Simulation summary

RPBE//rev-vdW-DF2 gives H loss from cyclo[C(CH2CH3)CH2CH2CH2CH2]* to the surface, giving cyclo[C(CH2CH3)CH2CH2CH2CH]* + H*, on Ir(111) (remark: not checked against measurements) a reaction energy E_rxn, non-interacting separate adsorbates of -0.21 eV.